Simulation summary

Compound, Case, Functional, Density of states N(E) averaged over approximately EF ± 0.2 eV [states/eV per atom]
NbOS, "isolated sheet, double layer, interlayer rotation 180°, O at the S top site", PBE, 1.188